Calculated properties

Task: estimate the DFT-r2SCAN result for interstitial N at the asymmetric 52.2° grain boundary (3 -4 0)/(2 -11 10) (Σ75) in fcc Cu (site ranked 82 of 90 from the most stable by a learned potential, 1.04 solute atoms per nm²) (remark: not checked against measurements).
Answer: E_seg relative to the most stable site in bulk Cu (negative if bound) -0.07 eV